Computed values

r²SCAN+rVV10 run on (112)-oriented tetragonal Pa3Al surface (space group I4/mmm) finished: electron work function = 3.69 eV
PBE run on TiN2 (space group I4/mcm), (001) surface finished: electron work function = 4.41 eV
r2SCAN run on (001)-oriented tetragonal ZrSnTe surface (space group P4/nmm) finished: electron work function = 4.71 eV
r2SCAN run on (141)-oriented orthorhombic Pt3P2 surface (space group Ibam) finished: electron work function = 5.20 eV
r²SCAN+rVV10 run on (110)-oriented cubic RaBaPt surface (space group F-43m) finished: electron work function = 2.39 eV
r2SCAN run on NaTi3P4 (space group R-3m), (01-18) surface finished: electron work function = 4.42 eV
PBE run on (0001)-oriented AlB2-type BaGa2 surface (space group P6/mmm) finished: electron work function = 1.54 eV
r2SCAN run on (001)-oriented tetragonal La3Ni4B4C3 surface (space group I4/mmm), no spin finished: electron work function = 1.96 eV
r²SCAN+rVV10 run on (111)-oriented L12 PtCu3 surface finished: electron work function = 5.07 eV
PBE run on (010)-oriented orthorhombic TiPt surface (space group Cmcm) finished: electron work function = 4.56 eV
PBE run on LiIrB (space group Fddd), (101) surface finished: electron work function = 3.80 eV
r²SCAN+rVV10 run on (001)-oriented monoclinic Ca3Y8N9H2 surface (space group C2/m) finished: electron work function = 2.49 eV